{"formula": "PdRh5Sc6", "sg": "Immm, #71", "xc": "r2SCAN", "imaginary dielectric function ε2 (interband only) at 0.5 eV": 74, "imaginary dielectric function ε2 (interband only) at 0.75 eV": 37, "imaginary dielectric function ε2 (interband only) at 1 eV": 25, "imaginary dielectric function ε2 (interband only) at 1.25 eV": 20, "imaginary dielectric function ε2 (interband only) at 1.5 eV": 15, "imaginary dielectric function ε2 (interband only) at 2 eV": 10}
{"formula": "BiTaTi", "sg": "P4/nmm, #129", "xc": "r2SCAN+rVV10", "imaginary dielectric function ε2 (interband only) at 3 eV": 17, "imaginary dielectric function ε2 (interband only) at 5 eV": 11}
{"formula": "B6Hf2Ta", "sg": "P6/mmm, #191", "xc": "r2SCAN", "imaginary dielectric function ε2 (interband only) at 3 eV": 14, "imaginary dielectric function ε2 (interband only) at 5 eV": 9.8}
{"formula": "YRu2Zn2C", "sg": "P4/mmm", "xc": "r2SCAN", "imaginary dielectric function ε2 (interband only) at 3 eV": 11, "imaginary dielectric function ε2 (interband only) at 5 eV": 7.5}
{"formula": "Mg3Pd4Y", "sg": "P4/mmm, #123", "xc": "r2SCAN", "imaginary dielectric function ε2 (interband only) at 0.5 eV": 77, "imaginary dielectric function ε2 (interband only) at 0.75 eV": 71, "imaginary dielectric function ε2 (interband only) at 1 eV": 35, "imaginary dielectric function ε2 (interband only) at 1.25 eV": 18, "imaginary dielectric function ε2 (interband only) at 1.5 eV": 13, "imaginary dielectric function ε2 (interband only) at 2 eV": 9.5}
{"formula": "AlCo6Ti", "sg": "P4/mmm, #123", "xc": "r2SCAN", "imaginary dielectric function ε2 (interband only) at 0.5 eV": 50, "imaginary dielectric function ε2 (interband only) at 0.75 eV": 53, "imaginary dielectric function ε2 (interband only) at 1 eV": 55, "imaginary dielectric function ε2 (interband only) at 1.25 eV": 43, "imaginary dielectric function ε2 (interband only) at 1.5 eV": 38, "imaginary dielectric function ε2 (interband only) at 2 eV": 29}
{"formula": "AsCCr2", "sg": "R-3m, #166", "xc": "r2SCAN", "imaginary dielectric function ε2 (interband only) at 3 eV": 16, "imaginary dielectric function ε2 (interband only) at 5 eV": 12}
{"formula": "Ag3Mg2S6Sn", "sg": "C2/m, #12", "xc": "r2SCAN", "imaginary dielectric function ε2 (interband only) at 3 eV": 3.8, "imaginary dielectric function ε2 (interband only) at 5 eV": 8.7}
{"formula": "AuPd2Ta", "sg": "Pmmm, #47", "xc": "r2SCAN", "imaginary dielectric function ε2 (interband only) at 3 eV": 16, "imaginary dielectric function ε2 (interband only) at 5 eV": 9.7}
{"formula": "GeMg2Ni2", "sg": "Immm, #71", "xc": "r2SCAN", "imaginary dielectric function ε2 (interband only) at 3 eV": 10, "imaginary dielectric function ε2 (interband only) at 5 eV": 6.2}
{"formula": "In5La3", "sg": "Cmcm, #63", "xc": "r2SCAN", "imaginary dielectric function ε2 (interband only) at 0.5 eV": 58, "imaginary dielectric function ε2 (interband only) at 0.75 eV": 38, "imaginary dielectric function ε2 (interband only) at 1 eV": 33, "imaginary dielectric function ε2 (interband only) at 1.25 eV": 27, "imaginary dielectric function ε2 (interband only) at 1.5 eV": 24, "imaginary dielectric function ε2 (interband only) at 2 eV": 17}
{"formula": "Mo5W", "sg": "Cmmm, #65", "xc": "r2SCAN", "imaginary dielectric function ε2 (interband only) at 0.5 eV": 26, "imaginary dielectric function ε2 (interband only) at 0.75 eV": 23, "imaginary dielectric function ε2 (interband only) at 1 eV": 22, "imaginary dielectric function ε2 (interband only) at 1.25 eV": 19, "imaginary dielectric function ε2 (interband only) at 1.5 eV": 21, "imaginary dielectric function ε2 (interband only) at 2 eV": 30}
{"formula": "CoFeTi2", "sg": "P4/mmm, #123", "xc": "r2SCAN", "imaginary dielectric function ε2 (interband only) at 3 eV": 23, "imaginary dielectric function ε2 (interband only) at 5 eV": 10}
{"formula": "Y5Ru4Rh", "sg": "P4/mmm", "xc": "r2SCAN", "imaginary dielectric function ε2 (interband only) at 0.5 eV": 50, "imaginary dielectric function ε2 (interband only) at 0.75 eV": 16, "imaginary dielectric function ε2 (interband only) at 1 eV": 8.0, "imaginary dielectric function ε2 (interband only) at 1.25 eV": 8.8, "imaginary dielectric function ε2 (interband only) at 1.5 eV": 11, "imaginary dielectric function ε2 (interband only) at 2 eV": 11}
{"formula": "Ga3Pd2Sr3", "sg": "Cmcm, #63", "xc": "r2SCAN", "imaginary dielectric function ε2 (interband only) at 0.5 eV": 91, "imaginary dielectric function ε2 (interband only) at 0.75 eV": 54, "imaginary dielectric function ε2 (interband only) at 1 eV": 35, "imaginary dielectric function ε2 (interband only) at 1.25 eV": 24, "imaginary dielectric function ε2 (interband only) at 1.5 eV": 18, "imaginary dielectric function ε2 (interband only) at 2 eV": 12}
{"formula": "ordered Sr1.5Ca1.5Au2", "sg": "Amm2, #38", "xc": "r2SCAN", "imaginary dielectric function ε2 (interband only) at 0.5 eV": 58, "imaginary dielectric function ε2 (interband only) at 0.75 eV": 51, "imaginary dielectric function ε2 (interband only) at 1 eV": 41, "imaginary dielectric function ε2 (interband only) at 1.25 eV": 28, "imaginary dielectric function ε2 (interband only) at 1.5 eV": 17, "imaginary dielectric function ε2 (interband only) at 2 eV": 9.0}